Relaxed structures from a DFT study of the aqueous cleavage of the Si-O bond of Si-OH at a corner of the cage Si4O6, whose other corners bear H (a cluster model of SiO2) by H3PO4; 3 further explicit waters

They can include metastable forms and fragments. Learned potentials proposed many of the starting structures.

The reactants' complex (13 H, 14 O, 1 P and 4 Si atoms, singlet), relaxed in B3LYP-D4 in a continuum of water:
32
pbc="F F F"
O 1.398 4.084 1.349
Si 0.609 2.771 1.978
O -0.912 2.828 1.32
Si -1.052 2.895 -0.33
O -0.134 4.198 -0.783
Si 1.454 4.251 -0.302
O 2.105 2.827 -0.845
Si 1.392 1.403 -0.417
O 2.143 0.15 -1.026
O 1.325 1.458 1.247
O -0.2 1.573 -0.877
O -1.189 -2.531 -1.668
P -0.097 -2.649 -0.554
O -0.647 -1.771 0.626
O 1.282 -2.258 -0.975
O -0.104 -4.156 -0.136
O -2.335 -5.176 0.708
O 1.033 -1.074 2.462
O -1.45 -0.182 -2.689
H 0.624 2.705 3.431
H -2.424 2.937 -0.809
H 2.167 5.437 -0.751
H 1.789 -0.803 -0.995
H -1.292 -1.603 -2.087
H 1.313 -0.192 2.144
H 0.027 -1.535 1.355
H -3.057 -5.022 0.076
H -2.632 -4.752 1.53
H 1.837 -1.618 2.456
H -0.993 -0.107 -3.541
H -0.99 0.446 -2.093
H -0.989 -4.533 0.193

The products' complex (13 H, 14 O, 1 P and 4 Si atoms, singlet), relaxed in B3LYP-D4 in a continuum of water:
32
pbc="F F F"
O 2.317 -2.965 -0.912
Si 1.451 -1.872 -1.806
O 2.48 -0.593 -2.032
Si 3.18 0.11 -0.704
O 3.909 -1.137 0.105
Si 2.997 -2.462 0.516
O 1.725 -1.834 1.38
Si 0.815 -0.652 0.689
O -2.333 1.683 -1.824
O 0.298 -1.291 -0.75
O 1.887 0.533 0.262
O -2.455 -1.443 1.496
P -1.781 -0.277 2.337
O -2.504 1.028 2.134
O -1.549 -0.764 3.719
O -0.342 -0.067 1.599
O -1.777 2.738 0.443
O -2.49 -0.964 -1.133
O 0.783 3.144 0.527
H 0.888 -2.412 -3.033
H 4.061 1.225 -1.011
H 3.737 -3.497 1.22
H -2.476 0.721 -1.639
H -2.606 -1.245 0.528
H -3.17 2.008 -2.189
H -0.77 2.883 0.494
H -2 2.343 -0.479
H -2.054 2.028 1.155
H -1.549 -1.212 -1.235
H -2.991 -1.578 -1.693
H 1.259 2.292 0.461
H 1.061 3.528 1.374

An intermediate (13 H, 14 O, 1 P and 4 Si atoms, singlet), relaxed in B3LYP-D4 in a continuum of water:
32
pbc="F F F"
O -2.234 -1.879 -0.554
Si -1.508 -1.351 -1.963
O -0.78 -2.688 -2.595
Si 0.33 -3.424 -1.584
O -0.575 -3.897 -0.264
Si -1.28 -2.66 0.581
O -0.103 -1.589 0.959
Si 0.781 -0.744 -0.21
O 2.395 -0.332 -0.085
O -0.324 -0.32 -1.458
O 1.284 -2.229 -1.061
O -1.062 2.2 -0.785
P -0.55 1.945 0.697
O 0.477 0.81 0.623
O -1.786 1.526 1.559
O 0.02 3.202 1.275
O 3.746 1.88 0.542
O -3.759 0.177 0.617
O 2.414 3.499 1.88
H -2.457 -0.717 -2.87
H 0.997 -4.55 -2.228
H -2.055 -3.114 1.728
H 3.207 1.075 0.306
H -0.885 1.402 -1.34
H 2.979 -1.005 -0.466
H -2.538 0.981 1.132
H 2.985 2.801 1.312
H 4.008 2.281 -0.302
H -4.259 0.669 -0.053
H -3.392 -0.601 0.149
H 1.398 3.365 1.635
H 2.526 3.287 2.824

The products' complex (13 H, 14 O, 1 P and 4 Si atoms, singlet), relaxed in B3LYP-D4 in a continuum of water:
32
pbc="F F F"
O 3.514 -1.086 0.557
Si 2.631 0.308 0.441
O 1.724 0.362 1.838
Si 0.776 -0.961 2.209
O 1.817 -2.248 2.182
Si 2.713 -2.517 0.812
O 1.596 -2.594 -0.416
Si 0.551 -1.336 -0.594
O -1.377 2.558 0.162
O 1.514 0.004 -0.752
O -0.181 -1.161 0.87
O -1.68 0.192 -3.183
P -1.881 -1.08 -2.43
O -2.137 -2.225 -3.514
O -2.88 -1.15 -1.322
O -0.438 -1.534 -1.824
O 0.379 2.9 2.042
O -2.912 0.596 0.703
O -0.145 2.072 -2.01
H 3.422 1.507 0.214
H 0.035 -0.81 3.451
H 3.584 -3.679 0.889
H -0.698 2.673 0.911
H -0.723 1.432 -2.506
H -2.394 -3.085 -3.139
H -2.896 -0.06 -0.048
H -0.013 3.09 2.909
H 0.887 2.074 2.159
H -1.981 1.748 0.383
H -2.564 0.111 1.467
H 0.624 1.538 -1.74
H -0.868 2.361 -0.721

An intermediate (13 H, 14 O, 1 P and 4 Si atoms, singlet), relaxed in B3LYP-D4 in a continuum of water:
32
pbc="F F F"
O -0.51 -3.72 -1.394
Si -1.436 -2.419 -0.96
O -1.185 -1.296 -2.157
Si 0.376 -0.851 -2.518
O 1.159 -2.275 -2.833
Si 1.116 -3.387 -1.588
O 1.562 -2.579 -0.258
Si 0.827 -1.104 0.352
O 1.915 -1.094 1.595
O -0.739 -1.776 0.388
O 1.002 -0.267 -1.113
O -1.213 1.89 -0.494
P -0.977 1.477 0.989
O -2.343 1.007 1.523
O 0.124 0.447 1.135
O -0.606 2.742 1.827
O 1.552 3.954 0.963
O -2.305 -1.272 2.589
O 1.078 2.564 -1.435
H -2.843 -2.749 -0.77
H 0.452 0.102 -3.617
H 1.89 -4.586 -1.892
H 1.805 -0.354 2.209
H -0.353 2.218 -0.958
H -3.156 -1.738 2.559
H -2.383 0.076 1.998
H 1.497 4.923 0.935
H 2.354 3.755 1.474
H -1.747 -1.685 1.891
H 1.446 1.669 -1.296
H 1.411 3.1 -0.681
H 0.23 3.232 1.534

An intermediate (13 H, 14 O, 1 P and 4 Si atoms, singlet), relaxed in B3LYP-D4 in a continuum of water:
32
pbc="F F F"
O -1.151 -3.463 2.098
Si 0.405 -3.089 1.644
O 0.544 -3.663 0.09
Si -0.509 -3.018 -1.017
O -2.018 -3.306 -0.379
Si -2.344 -2.786 1.166
O -2.045 -1.167 1.147
Si -0.653 -0.535 0.46
O -1.784 0.639 -0.473
O 0.432 -1.46 1.508
O -0.309 -1.387 -0.937
O 1.754 2.73 1.432
P 1.636 1.272 1.208
O 1.974 0.459 2.515
O 2.566 0.677 0.105
O 0.164 0.881 0.801
O 0.235 4.304 -0.235
O -0.546 2.375 -1.898
O 1.862 1.135 -2.3
H 1.408 -3.643 2.546
H -0.341 -3.562 -2.358
H -3.688 -3.125 1.614
H -2.524 0.233 -0.953
H 2.455 1.748 -2.76
H 1.562 -0.441 2.442
H 2.313 0.889 -0.876
H -0.489 4.684 0.287
H 0.777 3.789 0.41
H -1.023 2.74 -2.66
H -0.312 3.149 -1.306
H -1.34 1.338 -1.077
H 0.99 1.601 -2.243
